Computed values

WVS₂Te₂ in P-6m2, no. 187 by GGA-PBE → density of states within about 0.2 eV of the Fermi energy 0.391 states/eV per atom, spin polarisation near the Fermi level -35.88 %, maximum local spin moment 0.681 μ_B
H₄FeNiO₄ in P2/m, no. 10 by optB86b-vdW → maximum local spin moment 3.667 μ_B
SnTeO₅ in Pnma, no. 62 by r²SCAN → formation energy -1.0 eV atom⁻¹
In2MnSnTe4 in I-42m, -0.8% biaxial strain in the (001) plane by GGA-PBEsol → out-of-plane strain normal to (001) 0.746 %
Ga₃AlSb₂As₂ in P3m1, no. 156 by PET-OMat-S (machine-learned potential) → elastic stiffness c44 25.48 GPa
Cu3Co3O8 in R-3m by GGA-PBEsol → crystal density 6.162 g/cm³, mean nearest-neighbour (NN) spacing 1.864 Å, cell length a 5.693 Å, c-axis length 14.27 Å, mean bond length between the Cu site and its 6 nearest neighbours 2.016 Å
zinc tungsten oxide Zn₄WO₇ in F-43m, no. 216, (111) biaxial strain, ε = -1% by SevenNet-l3i5 (machine-learned potential) → strain energy 1.659 meV/atom, mean biaxial stress (tension positive) -1.937 GPa
ThGeSe in I4/mmm, no. 139, ε = +2.4% along [100], all other strain components zero by GGA-PBEsol → strain energy 6.646 meV/atom, applied uniaxial stress (σ > 0 for tension) 3.775 GPa
CrBr₃ (chromium(III) bromide), two-dimensional structure, under an in-plane biaxial strain of +1.5% by GGA-PBEsol → net magnetic moment μ 0.8 μB per atom
ruthenium germanide RuGe in P6₃/mmc, no. 194 by GGA-PBEsol → relative energy E_rel (reference: P213 structure) 598.6 meV/atom
La-Ir compound LaIr₅ in P6/mmm, no. 191 by revTPSS → formation energy -0.2 eV atom⁻¹
titanium bismuth oxide TiBiO₃ in Pm-3m, no. 221 by GGA-PBE → formation energy -1.9 eV atom⁻¹